Simulation summary

compound, system, theory, remark, "transition level below conduction band (+2/0, between each charge's most stable site) [eV]"
an O vacancy in amorphous InGaZnO4 (cooled at 270 K/ps), 168-atom sample no. 1, DD-PBE0, a learned potential made the glass; not checked against measurements; corrected for the glass's own relaxation, 0.19